TlHgInCl6 (P312)
functional: SevenNet-l3i5 (machine-learned potential)
B_0: 18 GPa